Simulation summary

Q: What does rVV10 give for a neutral Ag vacancy in AgBiSBr2 (Cmcm) (30-atom cell, from the pure elements)?
A: The formation energy E$_{f}$ is 0.6 eV.

Q: What does hybrid DFT (HSE06) give for Cd$_{3}$Zn$_{2}$S$_{2}$Te$_{3}$ (Imm2, orthorhombic)?
A: The calculated electronic band gap is 1.5 eV.

Task: estimate the hybrid DFT (HSE06) result for a Ba-for-Sc substitution in wolframite-type ScNbO$_{4}$ (1 in 4).
Answer: substitution energy E$_{sub}$ 5.9 eV

Task: estimate the hybrid DFT (HSE06) result for a neutral missing Ti atom in TiTaSb (I4/mmm, tetragonal) (30-atom cell).
Answer: density of electronic states g(E) within roughly 0.4 eV on either side of the Fermi level 0.470 states/eV per atom

Q: What does GW (G₀W₀@PBEsol) give for TiSn$_{3}$S$_{6}$Se$_{2}$ (P$\bar{3}$m1, trigonal)?
A: The calculated widest band gap in the vicinity of the Fermi level is 1.326 eV and the calculated HOMO-LUMO gap is 1.326 eV.

Task: estimate the hybrid DFT (HSE06) result for a Hf-for-Ti substitution in Ti$_{3}$Si (Pm$\bar{3}$n, cubic) (1 in 24) (remark: doubtful: the cells may differ in a second way, such as a distortion that only some of them made, so their differences needn't come from the stated change).
Answer: substitution energy E$_{sub}$ 0.3 eV

Task: estimate the r2SCAN+D3(BJ)-ATM result for the (11$\bar{2}$0) Zn$_{2}$In$_{2}$O$_{5}$ surface (R3m, rhombohedral) (6.9 Å film).
Answer: surface energy per unit area 1.1 J/m^2

Task: estimate the GW (G₀W₀@HSE06) result for Ba$_{3}$SrO$_{3}$ (R3m, rhombohedral).
Answer: calculated electronic band gap 0.7 eV

Task: estimate the HISS result for Zr$_{2}$Fe$_{8}$Si$_{3}$Ge (Amm2, orthorhombic).
Answer: net magnetization 1.6 μB per atom

Task: estimate the WC result for the (11$\bar{2}$0) Ti$_{3}$VC$_{2}$P$_{2}$ surface (P3m1, trigonal) (6.2 Å film) (remark: doubtful: it includes the strain energy of another functional's geometry).
Answer: surface energy per unit area 2.7 J/m^2

Q: What does DFT (r2SCAN) give for EuCuGa$_{2}$ (Cmcm, orthorhombic)?
A: The net magnetization is 1.8 μB per atom.

Task: estimate the DFT (LDA) result for an Au-for-Co substitution (next to 4 Co, 4 Pd and 4 Pt) in Co$_{5}$Pt$_{3}$Pd$_{2}$ (P4/mmm, tetragonal) (20% Au).
Answer: density of electronic states g(E) within roughly 0.4 eV on either side of the Fermi level 1.202 states/eV per atom, near-E$_{F}$ spin polarization -56.56 %, total magnetic moment per cell 9.018 Bohr magnetons and largest atomic spin magnetic moment 1.890 Bohr magnetons

Q: What does r2SCAN+SOC give for a neutral missing Ga atom (12-fold site) in SrZn$_{3}$Ga$_{9}$ (P$\bar{1}$, triclinic) (26-atom cell) (remark: doubtful: a label or description may not fit the structure that was computed)?
A: The density of electronic states g(E) within roughly 0.4 eV on either side of the Fermi level is 0.341 states/eV per atom.

Q: What does r2SCAN+rVV10 give for a Zn-for-Al substitution in In$_{3}$Al$_{2}$P$_{5}$ (C2/m, monoclinic) (1 in 6)?
A: The density of electronic states g(E) within roughly 0.4 eV on either side of the Fermi level is 0.414 states/eV per atom.

Task: estimate the DFT (r2SCAN) result for P substituting for O (next to 1 Ti and 3 Zn) in Zn2TiO4 (P4322) (1 in 16).
Answer: total magnetic moment per cell 1 Bohr magnetons and largest atomic spin magnetic moment 0.379 Bohr magnetons

Task: estimate the r2SCAN+D3(BJ)-ATM result for neutral Sc on the Pd site (site 4 of 5) in Sc$_{3}$Pd$_{12}$Sb (P4/mmm, tetragonal) (32-atom cell, from the pure elements).
Answer: formation energy E$_{f}$ -0.1 eV

Q: What does rVV10 give for a Nb-for-Zr substitution in ZrMo$_{2}$ Laves phase (1 in 8)?
A: The density of electronic states g(E) within roughly 0.4 eV on either side of the Fermi level is 0.642 states/eV per atom.

Q: What does HSE12s give for a (101)-oriented film of Rh$_{5}$Zn (about 10 Å thick ({331} on the underlying cubic axes), with Pt for the outermost Rh)?
A: The density of electronic states g(E) within roughly 0.2 eV on either side of the Fermi level is 0.678 states/eV per atom.

Q: What does rMS-RPBEl give for Ti$_{6}$V$_{2}$FePt$_{3}$N$_{3}$ (C2/m, monoclinic)?
A: The near-E$_{F}$ spin polarization is 16.61 % and the largest atomic spin magnetic moment is 1.579 Bohr magnetons.

Q: What does DFT (r2SCAN) give for the (100) surface of Ag3Te (I4/mmm) (10.7 Å film)?
A: The work function φ is 4.3 eV.

Task: estimate the PBEsol+D3(BJ) result for the (11$\bar{2}$0) CsKCd$_{2}$P$_{2}$ surface (P$\bar{3}$m1, trigonal) (4.4 Å film) (remark: doubtful: it includes the strain energy of another functional's geometry).
Answer: surface energy per unit area 0.6 J/m^2

Task: estimate the PET-OMat-S (machine-learned potential) result for PdNi$_{2}$P (Cmcm, orthorhombic).
Answer: enthalpy of formation -0.5 eV per atom

Task: estimate the HISS result for the (11-20) surface of HCoOCl (P63mc) (6.6 Å film) (remark: doubtful: it includes the strain energy of another functional's geometry).
Answer: surface energy per unit area 0.3 J/m^2

Task: estimate the DFT (r2SCAN) result for In$_{6}$AlGaSb$_{8}$ (Amm2, orthorhombic).
Answer: volume per atom 34 A^3/atom

Task: estimate the DFT (LDA) result for the (11$\bar{2}$0) Ti$_{4}$SnC$_{2}$P surface (P$\bar{6}$m2, hexagonal) (7.9 Å film).
Answer: work function φ 4.1 eV

Task: estimate the hybrid DFT (HSE06) result for a Ge-for-O substitution in zircon GdVO$_{4}$ (1 in 24) (remark: doubtful).
Answer: calculated widest band gap in the vicinity of the Fermi level 1.637 eV

Q: What does DFT (LDA) give for a nanosheet of HgHI (P1, triclinic) (1 layer)?
A: The directional harmonic mean hole mass ⟨1/m$_{h}$*⟩⁻¹ is 0.506 mₑ.

Q: What does DFT (r2SCAN) give for a Pt-for-Al substitution (site 4 of 4) in kyanite (Al$_{2}$SiO$_{5}$) (P$\bar{1}$, triclinic) (1 in 8)?
A: The substitution energy E$_{sub}$ is 8.8 eV.

Task: estimate the rev-vdW-DF2 result for a (001) film of RhPt3In (about 8 Å thick ({110} on the underlying tetragonal axes), with Ga for the outermost In).
Answer: work function φ 5.5 eV

Q: What does hybrid DFT (HSE06) give for a Rh-for-Sn substitution in chalcopyrite CdSnAs$_{2}$ (1 in 8) (remark: doubtful: it includes the strain energy of another functional's geometry)?
A: The substitution energy E$_{sub}$ is 1.2 eV.

Task: estimate the r2SCAN+rVV10 result for the (110) surface of LiFeSi2O6 (C2/c) (12.6 Å film) (remark: not the ground state).
Answer: surface energy per unit area 0.9 J/m^2

Q: What does PET-MAD-S 1.6 (machine-learned potential) give for the (001) surface of FeSi2 (P4/mmm) (15.3 Å film)?
A: The surface energy per unit area is 1.9 J/m^2.